Simulation summary

At the HSE level, F 1s in orthorhombic SiNF in Pmn2_1 shows a BE relative to the VBM of 682.54 eV. At the r2SCAN+U level, monoclinic strontium gallium tungsten oxide SrGaWO5 in C2/c (remark: has imaginary modes; without LO-TO splitting) shows an ω_max(Γ) of 843 cm-1. At the r²SCAN level, Ba2SrIrO6 in C2/m shows a F_vib including zero-point energy at 50 K of 52 meV atom⁻¹, a F_vib including zero-point energy at 100 K of 49 meV atom⁻¹, a F_vib including zero-point energy at 200 K of 33 meV atom⁻¹, a F_vib including zero-point energy at 298 K of 9 meV atom⁻¹, a F_vib including zero-point energy at 600 K of -102 meV atom⁻¹ and a F_vib including zero-point energy at 1000 K of -307 meV atom⁻¹. At the r2SCAN + spin-orbit coupling level, electrons in the conduction band of tetragonal Al2SiTe in I-42d shows a S (600 K, doping 1e+18 cm⁻³) of -583 μV K⁻¹, a S (600 K, doping 1e+19 cm⁻³) of -386 μV K⁻¹, a S (600 K, doping 1e+20 cm⁻³) of -199 μV K⁻¹ and a S (600 K, doping 1e+21 cm⁻³) of -68 μV K⁻¹.